tin interfacial diffusion at the coincidence-lattice interface of Rh(111) against O-terminated SiO<sub>2</sub> α-quartz (0001), 13:4 coincidence cell, rotation angle 13.9°, SiO<sub>2</sub> strained by -1.5% and -1.5%
functional: RPBE
remark: the same calculation in r2SCAN missed its lab check; an idealized interface
diffusion barrier of the Sn_RhV_Rh pair along [-101]: 2.23 eV
diffusion barrier of the Sn_RhV_Rh pair along [1-21]: 2.23 eV